Simulation summary

According to G0W0+BSE, a 2D slab of H2Cd2O3 in P-3m1 (2 layers) has a binding energy of the lowest direct exciton of 0.600 eV and an energy of the lowest bright exciton of 1.590 eV.
At the PET-MAD-S 1.6 (machine-learned potential) level, a neutral Ru vacancy in RuRh2 in P-3m1 (27-atom cell, Ru-rich) shows a formation energy of 2.05 eV.